DFT results

With r2SCAN, we obtain for Ca₂Hf₃O₈ (1 0 0) (C2/m) (Ca-terminated, with 4 O beneath, from the bulk band edges) an ionization potential (IP) of 4.48 eV.

With r²SCAN+rVV10, we obtain for C₁₆H₂₆Cu₂N₄O₁₂ (0 0 1) (P1̄) (H-terminated, with H, H, C, O, HO (out of H₂O) and C₂H beneath, from the bulk band edges) an ionization potential (IP) of 5.51 eV.

Calculations on Li₂SnSe₃ (1 1 1̄) (Cc) (Sn-terminated, with Li beneath, from the bulk band edges) with r²SCAN+rVV10 yield an ionization potential (IP) of 6.06 eV.

Calculations on Ba₂TiS₄ (0 0 1) (P2₁/m) (Ba-terminated, with S beneath, from the bulk band edges) with HSE06 yield an ionization potential (IP) of 4.96 eV.

Calculations on Sr₃CoRuO₆ (0 0 1) (C2/c) (Sr-terminated, with O beneath, from the bulk band edges) with r²SCAN+U yield an ionization potential (IP) of 2.79 eV.

With r²SCAN+U+rVV10, we obtain for monoclinic MnC₂O₄·2H₂O (1 0 0) (H-terminated, with O beneath, from the bulk band edges) an ionization potential (IP) of 5.09 eV.

Calculations on ZnSiAsP (0 1 1) (I2₁2₁2₁) (terminated by half a plane of As, with Zn beneath, from the bulk band edges) with HSE06 yield an ionization potential (IP) of 5.10 eV.

With HSE06, we obtain for Te₃SeO₈ (1 0 1) (P1̄) (Te-terminated, with O beneath, from the bulk band edges) an ionization potential (IP) of 6.59 eV.

With r2SCAN, we obtain for Gd₂Cu(SO₄)₂(TeO₃)₂ (0 0 1) (P1̄) (Gd-terminated, with O beneath, from the bulk band edges) an ionization potential (IP) of 6.51 eV.

Calculations on a (1 0 1̄) slab of Zn₂(BO₃)(OH) (P2₁) (OH-terminated, with Zn beneath, from the bulk band edges) with HSE06 yield an ionization potential (IP) of 6.52 eV.

Calculations on PdZrF₆ (011̄2) (R3̄) (F-terminated, with 2 F beneath, from the bulk band edges) with HSE06 yield an ionization potential (IP) of 9.52 eV.

With HSE06, we obtain for Ba₂ZnAs₂ (1 1 0) (Ibam) (Ba-terminated, with As beneath, from the bulk band edges) an ionization potential (IP) of 2.53 eV.

Calculations on the (023) surface of LaAuOSe (Cmme) (ending in Se over La, from the bulk band edges) with HSE06 yield an ionization potential (IP) of 4.83 eV.

Calculations on manganese(II) aluminate spinel (1 0 0) (Fd3̄m) (terminated by half a plane of Mn, with 2 O beneath, from the bulk band edges) with HSE06 yield an ionization potential (IP) of 5.93 eV.

With r2SCAN, we obtain for double perovskite Ba₂YSbO₆ (1 1 1) (terminated by half a plane of Y, with BaO₃ beneath, from the bulk band edges) an ionization potential (IP) of 3.17 eV.

With r²SCAN+rVV10, we obtain for a (3 1 1) slab of cubic potassium hexachlorotellurate(IV) (terminated by Cl (out of KCl₃), with KCl₂ (out of KCl₃) and Te beneath, from the bulk band edges) an ionization potential (IP) of 6.58 eV.